Calculated properties

Calculations on antimony on Si sites in the tetragonal MoSi2(110) / N-terminated WC-type TaN(0001) coincidence interface (most stable site, solute coverage 1 atom per 0.71 nm², 4:9 coincidence cell, 0.1° rotation, TaN strained 2.8% and 2.5%) with r2SCAN meta-GGA (remark: an idealized interface, with no sites tried inside the TaN) yield a shortest Sb-N distance from the solute of 2.24 Å, a shortest Sb-Si distance from the solute of 2.78 Å, a shortest Sb-Mo distance from the solute of 2.80 Å, a Bader charge of the Sb solute of 0.46 e and a Voronoi volume of the Sb solute of 18.6 Å³.